First-principles data

Sc2Zn (I4/mmm), (100) surface, 9.8 Å film
functional: DFT-LDA
electron work function: 3.48 eV

HfTiGe4 (Amm2), (010) surface, 7.4 Å film
functional: AM05
remark: doubtful: it includes the strain energy of another functional's geometry
surface formation energy: 1.74 J/m²